Computed values

| Crystal | System | Theory | Remark | Energy relative to the bulk rutile (P42/mnm) phase and free O2 at 0 K [meV per cation] | Energy of the crystal that it was cut from relative to the bulk rutile (P42/mnm) phase [meV per cation] |
|---|---|---|---|---|---|
| free-standing slab model of the anatase (I41/amd) TiO₂ (112) surface containing 6 cation layers | with 1 × (O added as a peroxide) on each face per 29 Å² cell | HSE06 on r2SCAN+rVV10 geometries | not checked against measurements; these methods wrongly put other TiO2 phases below rutile | 266.8 | -91.7 |